First-principles data

PET-OMat-S (machine-learned potential) run on CaRhSi (No. 129) finished: cell volume per atom = 20.1 Å³ per atom
PET-OMat-S (machine-learned potential) run on TiTcPdAl (No. 216) finished: E_form = -0.65 eV atom⁻¹
DFT-r2SCAN run on Y3Sc3Zn2N2 (No. 166), SL with (m, n) = (1, 1) finished: cell volume per atom = 19.2 Å³ per atom
DFT-r2SCAN run on LaNb2Si2C (No. 123) finished: computed energy gap = 0.00 eV
DFT-r2SCAN run on Na2Sr2ZnHgBi2 (No. 115), SL with (m, n) = (3, 3) finished: cell volume per atom = 30.1 Å³ per atom
DFT-PBEsol run on Ir2Ni3 (No. 139) finished: a = 2.623 Å, lattice parameter c = 17.38 Å, calculated density = 15.57 g/cm^3, average nearest-neighbour interatomic distance = 2.521 Å, mean Ni–neighbor distance (12 nearest neighbors) = 2.561 Å
MACE-MPA-0 (machine-learned potential) run on VFe2NiPt (P2/c), 2 + 2 superlattice finished: cell volume per atom = 12.6 Å³ per atom
DFT-PBEsol run on Ba2Mg4Au2ZnCd (No. 99), SL with (m, n) = (2, 2) finished: E_form = -0.39 eV atom⁻¹
HSE06+D3(BJ) run on ZrTiTe4 (C2/m) (remark: doubtful: it includes the strain energy of another functional's geometry) finished: E_form = -0.89 eV atom⁻¹
DFT-r2SCAN run on A-type gadolinium(III) oxide finished: E_form = -3.74 eV atom⁻¹; vs lab value: Gd2O3 (Ia-3): formation enthalpy -1820 kJ/mol
r2SCAN-L run on Ti2Pt3 (No. 63) finished: density of states within about 0.4 eV of the Fermi energy = 0.670 states/eV per atom
PET-OMat-S (machine-learned potential) run on Ti3Ni (No. 223) finished: cell volume per atom = 15.0 Å³ per atom
mBJ run on CsBaSb (No. 129) finished: electron effective mass m* = 1.14 m₀
MN12-SX run on MgZnSi (No. 131), SL with (m, n) = (1, 1) finished: computed energy gap = 0.00 eV
DFT-HSE06 run on CoPdGe2 (No. 14), SL with (m, n) = (2, 2) finished: density of states within about 0.4 eV of the Fermi energy = 0.221 states/eV per atom
PET-OMat-S+D3(BJ) (machine-learned potential) run on BiSeCl (bismuth selenochloride) (No. 186) finished: single-crystal elastic constant C44 = 8.96 GPa, Hill-averaged Poisson ratio = 0.286
HSE06+D3 run on NbS2H, sheet finished: valence band maximum below the vacuum level = 7.22 eV
DFT-HSE06 run on Ti2PdIrSiGe (Pm), 1 + 1 superlattice finished: cell volume per atom = 14.8 Å³ per atom
DFT-HSE06 run on Mg2Zn2SSe3 (Fmm2), 1 + 1 superlattice finished: mean Mg–neighbor distance (4 nearest neighbors) = 2.528 Å
PET-OMat-S+D3(BJ) (machine-learned potential) run on Y4C2SeS (No. 160), SL with (m, n) = (1, 1) finished: single-crystal elastic constant C44 = 52.93 GPa, Hill-averaged Poisson ratio = 0.243, longitudinal wave speed cL in a polycrystal = 5.946 km/s, S-wave velocity of the polycrystalline material = 3.463 km/s, θD from elastic constants = 427.4 K
DFT-r2SCAN run on InGaV2O8 (P2), 1 + 1 superlattice finished: E_form = -2.28 eV atom⁻¹
DFT-PBEsol run on Nb4P2BN (No. 187), SL with (m, n) = (2, 2) finished: cell volume per atom = 13.5 Å³ per atom
r2SCAN+rVV10 run on Ca2PN3 (No. 36) (remark: doubtful: it includes the strain energy of another functional's geometry) finished: E_form = -1.33 eV atom⁻¹
DFT-PBEsol run on Zr2TaAu (No. 123) finished: E_form = -0.28 eV atom⁻¹
DFT-PBEsol run on FeCoPt6 (No. 166), SL with (m, n) = (2, 2) finished: cell volume per atom = 14.2 Å³ per atom
DFT-PBEsol run on Nb2Al3Pt3 (No. 47), SL with (m, n) = (1, 1) finished: density of states within about 0.4 eV of the Fermi energy = 0.712 states/eV per atom
DFT-PBEsol run on ScAgCuGa (No. 216) finished: bulk elastic modulus = 112 GPa
DFT-r2SCAN run on Ca4Zn2Al (No. 166) finished: a = 5.164 Å, lattice parameter c = 25.36 Å, calculated density = 2.705 g/cm^3, average nearest-neighbour interatomic distance = 3.143 Å, mean Ca–neighbor distance (7 nearest neighbors) = 3.240 Å
SevenNet-l3i5 (machine-learned potential) run on Zn2VSe4 (No. 82) finished: cell volume per atom = 24.9 Å³ per atom
DFT-PBEsol run on ZrTiMn2Co2 (No. 44), SL with (m, n) = (1, 1) finished: bulk elastic modulus = 200 GPa
DFT-HSE06 run on Sr2La2LiCuS2Te4 (C2/m), 2 + 2 superlattice (remark: doubtful: differences from other cells or methods may come from unequal k-meshes, smearings or other settings) finished: computed energy gap = 1.54 eV
DFT-PBEsol run on TlSnBi (No. 156) finished: density of states within about 0.4 eV of the Fermi energy = 0.499 states/eV per atom, ω_max(Γ) of the simulation cell = 85.90 cm-1